Calculated properties

| Formula | Symmetry | Case | Method | Result | experimental value |
|---|---|---|---|---|---|
| AlMg4Pd (100) surface | I422 | film thickness 16.8 Å | r2SCAN+rVV10 | N(E) within ~0.2 eV of E_F 0.424 states/eV per atom | - |
| L12 NbRh3 | - | Si at the Rh position (Si_Rh), 8.33% Si-doped | mBEEF | N(E) within ~0.4 eV of E_F 0.422 states/eV per atom | - |
| CaCuO2 | P4/mmm | Nb substituting for Cu, 1 in 8 | r2SCAN+SOC | N(E) within ~0.4 eV of E_F 0.191 states/eV per atom | - |
| AgCu2SbSe4 | I-42m | - | HISS | N(E) within ~0.4 eV of E_F 0.013 states/eV per atom | - |
| lithium gallate (LiGaO2) | I-42d | neutral Li vacancy (V_Li), simulation box of 32 atoms | mTASK | computed widest band gap in the vicinity of the Fermi level 4.930 eV; computed E_gap (HOMO-LUMO) 0.000 eV | undoped LiGaO2 (orthorhombic, Pna21): band gap 5.6 eV |
| Ag6CaY2 | P6/mmm | neutral interstitial H atom (H_i), simulation box of 27 atoms | vdW-DF-cx | N(E) within ~0.4 eV of E_F 0.562 states/eV per atom | - |
| zinc selenide (ZnSe) | Pmmn | (010) face, film thickness 6.1 Å | DFT-HSE06 | VBM depth below vacuum 6.36 eV | ZnSe (F-43m): ionisation energy 6.76 eV |
| BiO3Sc (001) surface | P21/c | film thickness 3.8 Å | DFT-HSE06 | mean nearest-neighbour (NN) spacing 2.042 Å; slab thickness between the outermost nuclei 2.581 Å; shortest nearest-neighbor distance 1.986 Å | - |